Formula	Symmetry	Functional	Result
Tl3KBr6	P21/c	r²SCAN+rVV10	density of states effective mass for electrons 8.9 m0; conduction-band effective DOS at 300 K 6.7e+20 cm^-3; splitting between the lowest and second-lowest conduction bands 0.00 eV; hole effective mass 2.7 m0; hole density-of-states effective mass 4.0 m0; valence band effective density of states Nv at 300 K 2e+20 cm^-3
Bi2Ag2Pd5	C2/m	r²SCAN	Pd 4d contribution to N(EF) in states per eV per Pd atom 0.46; Ag 4d contribution to N(EF) in states per eV per Ag atom 0.063; Bi 6s contribution to N(EF) in states per eV per Bi atom 0.11; Bi 6p contribution to N(EF) in states per eV per Bi atom 0.71